Simulation summary

| compound | space group | case | functional | remark | substitution energy [eV] |
|---|---|---|---|---|---|
| InGa$_2$Al$_3$As$_6$ | Pm, No. 6 | Ga-site Si (site 1 of 2), 1-in-4 replacement | PET-OMat-S (machine-learned potential) | - | 1.11 |
| Sn2GeSiO8 | C2/m | Bi substituting for Sn, 1 in 6 | LDA | - | 3.54 |
| LaPd$_2$Sb$_2$ | P4/nmm, No. 129 | La-site Sr, 1-in-6 replacement | PET-MAD-S 1.6 (machine-learned potential) | - | 0.56 |
| rock-salt TiC | - | C-site N, 1-in-27 replacement | PBEsol | doubtful: it includes the strain energy of another functional's geometry | -2.49 |
| MnPtNi$_6$ | Fm-3m, No. 225 | Mn-site Mg, 1-in-4 replacement | PBEsol | - | -0.33 |
| SnSiO4 | P21 | Cl substituting for O (site 3 of 8), 1 in 16 | SevenNet-0 (machine-learned potential) | - | 2.77 |
| CSi7 | R3 | As substituting for Si (site 3 of 3), 1 in 28 | WC | doubtful: it includes the strain energy of another functional's geometry | 0.39 |
| ordered AlP$_{0.75}$As$_{0.25}$ | Amm2, No. 38 | Al-site Pb (next to 1 As and 3 P), 1-in-16 replacement | r2SCAN+rVV10 | doubtful: it includes the strain energy of another functional's geometry | 2.69 |